First-principles data

Ru (P63/mmc), Al-F pair (Al on Ru's site and F off-centre on a vacant Ru site), 96-site supercell, 3.46 Å apart, on lattice sites 3.79 Å apart, sharing 2 host neighbours, F beside 3 Ru; PBEsol on rescaled r2SCAN geometries (remark: the same calculation in r2SCAN missed its lab check on indium's pairs in Cu and Ag; may include binding to the vacancy beside F; the interaction reaches far, so further shells and periodic images may matter); binding energy (positive if they attract): -0.034 eV